DFT results

Formula; Symmetry; Case; Functional; Result; expt.
tetragonal Hf2TaNbC4; I4/mmm; -; PET-OMAD-S (machine-learned potential); formation energy from the elements -0.9 eV/atom; -
wurtzite GaAs; P63mc; -; GGA-PBE; calculated lowest direct band-gap energy E_dir 0.388 eV; GaAs (cubic, F-43m): band gap 1.42 eV (direct)
rhombohedral CdSnS2; R3m; -; DFT-LDA; lowest optical phonon frequency at Γ (imaginary shown as negative) 42.46 1/cm; -
orthorhombic CoCu2Al; Immm; -0.75% biaxial strain in the (001) plane; GGA-PBEsol; calculated VBM–CBM gap 0.0 eV; -
TiO2-II; Pbcn; -; GFN1-xTB (tight binding); hole effective mass (harmonic mean over directions) 1.051 m₀; TiO2 (anatase, I41/amd): hole mass 0.8 m_e
orthorhombic ordered PbGe0.75Sn0.25; Pmm2; -; GGA-PBEsol; atomic volume 34 Å3/atom; -
cubic Na2PtI6; Fm-3m; -; r²SCAN; atomic volume 38 Å3/atom; -
TaWS4; -; free-standing 2D crystal, +1.5% uniaxial strain along a shortest lattice vector; CHGNet 0.3.0 (machine-learned potential); "ΔE vs. the undeformed cell 1.409 meV atom⁻¹; uniaxial membrane stress (negative in compression) 0.928 N/m"; -